First-principles data

a-Si3N4 with 4.3 NH2/nm² and 4.3 NH/nm², reaction N-H* + HfCp(NMe2)3 → N-Hf(C5H5)(NMe2)2* + HNMe2 (HfCp(NMe2)3 = (cyclopentadienyl)tris(dimethylamido)hafnium) at a full inhibitor layer of pivalic acid (bound by tBuCOOH + NH2* → C5H9O2* + NH3; 3.4 per nm²), less one molecule per cell,, slab cell with a surface area of 1.16 nm² by r²SCAN+rVV10 (remark: not checked against measurements; from a constrained structure, not a true saddle; its edge-sharing tetrahedra may be unusually reactive; one patch of a glass that a learned potential made; the slab has a lower form) -> transition-state energy (relative to the separated reactants) 3.05 eV, activation barrier (from the adsorbed state) 3.87 eV, shift of the transition-state energy by the inhibitor (inhibited less uninhibited surface, each at its best site) 3.53 eV
OH-terminated amorphous SiO2 (4.1 OH nm⁻²), reaction O-[C4H12NSi]* + HfCp2Cl2 → O-Hf(C5H5)2Cl* + [C4H12NSi]Cl (HfCp2Cl2 = dichlorobis(cyclopentadienyl)hafnium) at a full inhibitor layer of bis(dimethylamino)dimethylsilane (bound by SiMe2(NMe2)2 + H* → SiC4H12N* + C2H7N; 2.1 per nm²), slab cell with a surface area of 1.45 nm² by rev-vdW-DF2//r²SCAN+rVV10 (remark: not checked against measurements; a higher saddle may lie on the way; one patch of a glass that a learned potential made; the slab has a lower form) -> transition-state energy (relative to the separated reactants) 2.37 eV, activation barrier (from the adsorbed state) 3.18 eV
a-HfO2, reaction Hf-O + H2 → Hf-H + H-O of one molecule with one Hf-O bond, a single 1.91 Å bond, picked for its low product energy, between the attacked Hf (bound to 6 O) and the leaving O (bound to 2 Hf, bond angle 140°) by r²SCAN+rVV10 (remark: barely checked against measurements; a learned potential made the glass; other bonds change too; probably about 0.2 eV too low, to judge by coupled cluster on molecules; the search is unsure in glasses with a metal; the attacked bond doesn't fully break) -> transition-state energy (relative to the free gas and the empty glass) 1.69 eV
amorphous Al2O3 with 7.2 OH per nm², reaction Ru(cymene)(chd) → Ru(cymene)* + chd (Ru(cymene)(chd) = (1,3-cyclohexadiene)(p-cymene)ruthenium), 1.11 nm² cell by HSE06-D3(BJ)//r²SCAN+rVV10 (remark: r2SCAN+rVV10 missed its lab check on barriers; a lower path may exist; crowded by its periodic images; one patch of a glass that a learned potential made; the products lie above the transition state; the saddle may be that of another motion; the slab has a lower form) -> transition-state energy (relative to the separated reactants) 0.10 eV
bare molybdenum(110), reaction MoCl5 → MoCl4* + Cl* at a full inhibitor layer of HCOOH (bound by HCOOH → CHO2* + ½ H2; 7.2 per nm²), slab cell with a surface area of 1.54 nm² by r²SCAN+rVV10 (remark: not checked against measurements; the inhibitors move aside, over an unknown barrier) -> transition-state energy (relative to the separated reactants) 0.20 eV, reaction energy (from the separated reactants to the adsorbed products) 0.08 eV
bare ruthenium(0001), reaction Ti(NMe2)4 → Ti(NMe2)3* + NMe2* (Ti(NMe2)4 = tetrakis(dimethylamido)titanium), slab cell with a surface area of 1.01 nm² by optB88-vdW//r²SCAN+rVV10 (remark: r2SCAN+rVV10 missed its lab check on barriers) -> transition-state energy (relative to the separated reactants) -2.28 eV
bare copper(111), reaction Ru(EtCp)2 → Ru(EtCp)* + EtCp* (Ru(EtCp)2 = bis(ethylcyclopentadienyl)ruthenium) at a full inhibitor layer of benzotriazole (bound by benzotriazole → C6H4N3* + ½ H2; 4.7 per nm²), slab cell with a surface area of 1.48 nm² by rev-vdW-DF2//r²SCAN+rVV10 (remark: not checked against measurements; a surface atom is drawn up, over an unknown barrier; from a constrained structure, not a true saddle) -> transition-state energy (relative to the separated reactants) 3.86 eV, activation barrier (from the adsorbed state) 4.39 eV, shift of the transition-state energy by the inhibitor (inhibited less uninhibited surface, each at its best site) 3.76 eV
bare Co(0001), reaction Hf(NMe2)4 → C8H23HfN4* + H* (by C-H scission; Hf(NMe2)4 = tetrakis(dimethylamido)hafnium) at a full inhibitor layer of aniline (bound by aniline → C6H6N* + ½ H2; 2.0 per nm²), less one molecule per cell,, 1.47 nm² cell by r²SCAN+rVV10 (remark: not checked against measurements) -> transition-state energy (relative to the separated reactants) -0.59 eV, activation barrier (from the adsorbed state) 0.67 eV
clean TiN (100) facet, reaction Ru(EtCp)2 → C14H17Ru* + H* (by C-H scission, on the surface's metal atoms; Ru(EtCp)2 = bis(ethylcyclopentadienyl)ruthenium) at a full inhibitor layer of 1,3-dimethylimidazol-2-ylidene (bound by IMe → C5H7N2* + ½ H2; 3.4 per nm²), less one molecule per cell,, slab cell with a surface area of 1.78 nm² by optB88-vdW//r²SCAN+rVV10 (remark: not checked against measurements; a higher saddle may lie on the way; an unconfirmed saddle) -> transition-state energy (relative to the separated reactants) 0.87 eV, activation barrier (from the adsorbed state) 2.03 eV, shift of the transition-state energy by the inhibitor (inhibited less uninhibited surface, each at its best site) 0.66 eV
amorphous InGaZnO4 with 6.9 OH per nm², reaction O-H* + Hf(NMe2)4 → O-Hf(NMe2)3* + HNMe2 (Hf(NMe2)4 = tetrakis(dimethylamido)hafnium) at a full inhibitor layer of butanethiol (bound by BuSH + OH* → C4H9S* + H2O; 5.2 per nm²), 1.16 nm² cell by optB88-vdW//r²SCAN+rVV10 (remark: not checked against measurements; from a constrained structure, not a true saddle; one patch of a glass that a learned potential made; the slab has a lower form) -> transition-state energy (relative to the separated reactants) 4.40 eV, activation barrier (from the adsorbed state) 5.43 eV, shift of the transition-state energy by the inhibitor (inhibited less uninhibited surface, each at its best site) 6.40 eV
bare W(110), reaction MoO2Cl2 → MoO2Cl* + Cl* at a full inhibitor layer of butanal (bound by butanal → C4H7O* + ½ H2; 4.0 per nm²), 1.48 nm² cell by rev-vdW-DF2//r²SCAN+rVV10 (remark: not checked against measurements) -> transition-state energy (relative to the separated reactants) -0.15 eV, activation barrier (from the adsorbed state) 0.95 eV, reaction energy (from the separated reactants to the adsorbed products) -0.92 eV
hydroxylated m-ZrO2(-111), bridging OH coverage 4.5 nm⁻², reaction O-[C3H9Si]* + Ru(EtCp)2 → O-Ru(EtCp)* + [C3H9Si]EtCp (Ru(EtCp)2 = bis(ethylcyclopentadienyl)ruthenium) at a full inhibitor layer of (dimethylamino)trimethylsilane (bound by SiMe3(NMe2) + H* → SiC3H9* + C2H7N; 3.0 per nm²), slab cell with a surface area of 1.33 nm² by HSE06-D3(BJ)//r²SCAN+rVV10 (remark: not checked against measurements; from a constrained structure, not a true saddle) -> transition-state energy (relative to the separated reactants) 5.90 eV, activation barrier (from the adsorbed state) 6.56 eV
SiCO glass without hydrogen (carbon content 9 at.%, represented by Si42C10O64), reaction Si-O + H2 → Si-H + H-O of one molecule with one Si-O bond, site selected as typical, Si–O distance 1.63 Å, first shell of 4 O for the attacked Si and 2 Si for the leaving O, Si–O–Si = 134° by PBE0-D3(BJ) on r²SCAN+rVV10 geometries (remark: barely checked against measurements; the glass is a bond-switching model; probably about 0.2 eV too low, to judge by coupled cluster on molecules) -> transition-state energy (relative to the free gas and the empty glass) 2.55 eV, activation barrier (from the molecule's lowest state beside the bond) 2.49 eV
OH-terminated amorphous TiO2 (4.1 OH nm⁻²), reaction O-H* + Hf(NMe2)4 → O-Hf(NMe2)3* + HNMe2 (Hf(NMe2)4 = tetrakis(dimethylamido)hafnium) at a full inhibitor layer of trimethoxy(propyl)silane (bound by Si(nPr)(OMe)3 + H* → SiC5H13O2* + CH4O; 2.0 per nm²), slab cell with a surface area of 1.46 nm² by HSE06-D3(BJ)//r²SCAN+rVV10 (remark: not checked against measurements; from a constrained structure, not a true saddle; one patch of a glass that a learned potential made; other bonds change too; the top may be a constrained point on the way into the layer) -> transition-state energy (relative to the separated reactants) -0.20 eV, activation barrier (from the adsorbed state) 0.77 eV, shift of the transition-state energy by the inhibitor (inhibited less uninhibited surface, each at its best site) 2.13 eV
amorphous Si2N2O with 1.7 NH2, 3.4 OH and 3.4 NH per nm², reaction O-H* + Ru(tmm)(CO)3 → O-Ru(CO)3(tmm·H)* (Ru(tmm)(CO)3 = tricarbonyl(trimethylenemethane)ruthenium) at a full inhibitor layer of (dimethylamino)trimethylsilane (bound by SiMe3(NMe2) + H* → SiC3H9* + C2H7N; 2.5 per nm²), less one molecule per cell,, 1.18 nm² cell by HSE06-D3(BJ)//r²SCAN+rVV10 (remark: not checked against measurements; its edge-sharing tetrahedra may be unusually reactive; one patch of a glass that a learned potential made; the slab has a lower form) -> transition-state energy (relative to the separated reactants) 1.73 eV, activation barrier (from the adsorbed state) 2.37 eV, shift of the transition-state energy by the inhibitor (inhibited less uninhibited surface, each at its best site) 1.37 eV, reaction energy (from the separated reactants to the adsorbed products) 0.59 eV
amorphous Ta2O5 with 4.7 OH per nm², reaction [C4H12NSi]* + Ru(tmm)(CO)3 → [C4H12NSi]Ru(tmm)(CO)2* + CO (Ru(tmm)(CO)3 = tricarbonyl(trimethylenemethane)ruthenium) at a full inhibitor layer of bis(dimethylamino)dimethylsilane (bound by SiMe2(NMe2)2 + H* → SiC4H12N* + C2H7N; 3.1 per nm²), less one molecule per cell,, 1.27 nm² cell by r²SCAN+rVV10 (remark: not checked against measurements; an unconfirmed saddle; one patch of a glass that a learned potential made; the slab has a lower form) -> transition-state energy (relative to the separated reactants) 1.43 eV, activation barrier (from the adsorbed state) 1.96 eV
organosilicate glass (SiCOH) with two methyl groups to three Si (modelled as Si27C18O45H54), reaction Si-CH3 + CH3OH → Si-OCH3 + CH4 of one molecule with one Si-CH3 bond, at one 1.83 Å bond picked as typical, with the attacked Si bonded to 3 O and 1 C, and the leaving C to 3 H and 1 Si at angles of 109°, 111° and 112° to the bond by r²SCAN+rVV10 (remark: barely checked against measurements; the glass is a bond-switching model; probably about 0.2 eV too low, to judge by coupled cluster on molecules) -> transition-state energy (relative to the free gas and the empty glass) 1.71 eV, activation barrier (from the molecule's lowest state beside the bond) 2.16 eV